Simulation summary

Crystal	Space group	Theory	Remark	Mean electron effective mass [electron masses]
rhombohedral Ca2LaNbO6	R3	WC	doubtful	2.56
tetragonal B2CSe	I-42d	r2SCAN	-	0.34
AuIn4AlTe8	P-42m	r2SCAN	-	0.12
cubic SrLa2Se4	Fd-3m	r2SCAN+D3(BJ)	-	0.63
orthorhombic SrPb3S4	Cmmm	mBJ	doubtful	0.24
CsLaLuF7	Amm2	TPSS	-	0.82
monoclinic Li3AgGe2O6	P2_1	r2SCAN+D3(BJ)	-	0.45
tetragonal Mg5O2Te3	I-4m2	PBEsol	-	0.19